Computed values

HfZn3AlGa2 in C2/m was studied in HSE, where its formation energy equals -0.2 eV per atom.
Within HSE, hexagonal yttrium indate in P63cm, no. 185 (remark: doubtful: it includes the strain energy of another functional's geometry) is found to have a formation energy of -2.7 eV per atom.
HfFeB4 in Cmmm was studied in GAM, where its formation energy equals -0.6 eV per atom.
Within GGA-PBEsol, Rb2PtTe2 in Immm is found to have a formation energy of -0.8 eV per atom.